Computed values

K4H2ClBr (No. 10), at 4 GPa by DFT (r2SCAN) -> static permittivity 4.8
Cs2NbOCl5 (No. 107) by r²SCAN+D3(BJ) -> static permittivity 7.4